DFT results

Crystal, System, Functional, Remark, "Energy difference from the polar Pca2_1 phase, E − E(Pca2_1) [meV per formula unit]"
tetragonal (P42/nmc) ZrO2 with V on 12.5% of the cation sites and compensating vacancies on 3.12% of the cation sites, "stress-free, one quasi-random Zr27V4O64 cell", r²SCAN+rVV10, "this method missed its lab check; the tetragonal cell is distorted, and is tetragonal only on average", -29.5
"P42/nmc Hf0.5Zr0.5O2 containing 6.25 cation% Gd, 6.25 cation% Sc and compensating vacancies on 3.12% of O sites", "stress-free, one quasi-random Hf14Zr14Gd2Sc2O62 cell", HSE06 on r²SCAN+rVV10 geometries, the same calculation in r2SCAN+rVV10 missed its lab check; the polar phase is strongly distorted, -0.1
antipolar orthorhombic (Pbca) ZrO2 doped with 3.12 cat.% C, "stress-free, one quasi-random Zr31CO64 cell", DFT (PBEsol), not checked against measurements, -7.8
t-phase (P42/nmc) HfO2 with an uncompensated O-vacancy concentration of 3.12% of O sites, "stress-free, Hf32O62 cell", HSE06 on r²SCAN+rVV10 geometries, the same calculation in r2SCAN+rVV10 missed its lab check, 69.3
"(Al, Ta) co-doped monoclinic ZrO2 (P21/c) with 12.5% Al and 12.5% Ta on the cation sites", "stress-free, one quasi-random Zr24Al4Ta4O64 cell", r²SCAN+rVV10, not checked against measurements, -43.1
antipolar Pbca phase of HfO2 with Ca substituted on 9.38% of the cation sites and 4.69% of the O sites vacant for charge compensation, "stress-free, one quasi-random Hf29Ca3O61 cell", r²SCAN+rVV10, not checked against measurements; the polar phase is strongly distorted; a more distorted form of the stress-free polar phase is lower, -15.8
P42/nmc HfO2 with 75 cation% Zr layered plane by plane into adjacent cation planes normal to the polar phase's c-axis, "stress-free, Zr24Hf8O64 cell", DFT (PBEsol), the same calculation in r2SCAN+rVV10 missed its lab check, 38.5
"P42/nmc Hf0.5Zr0.5O2 containing 12.5 cation% Al, 6.25 cation% Ti and compensating vacancies on 3.12% of O sites", "stress-free, one quasi-random Hf13Zr13Al4Ti2O62 cell", DFT (PBEsol), the same calculation in r2SCAN+rVV10 missed its lab check; a more distorted form of the stress-free polar phase is lower, -41.0
monoclinic (P21/c) ZrO2 with Lu on 12.5% of the cation sites and compensating vacancies on 3.12% of the O sites, "stress-free, one quasi-random Zr28Lu4O62 cell", DFT (r2SCAN), not checked against measurements, -35.8
ZrO2 in the tetragonal P42/nmc phase with 12.5% gadolinium and 12.5% niobium substitution on the cation sublattice, "stress-free, one quasi-random Zr24Gd4Nb4O64 cell", r²SCAN+rVV10, this method missed its lab check, -31.5
"monoclinic (P21/c) HfO2 with Si on 6.25% of the cation sites, with the dopants filling adjacent cation planes in turn, normal to the polar phase's b axis", "stress-free, Hf30Si2O64 cell", DFT (r2SCAN), not checked against measurements, -28.3
"P42/nmc ZrO2 containing 6.25 cation% La, 6.25 cation% Ga and compensating vacancies on 3.12% of O sites", "stress-free, one quasi-random Zr28La2Ga2O62 cell", DFT (PBEsol), the same calculation in r2SCAN+rVV10 missed its lab check; the polar phase is strongly distorted, -34.3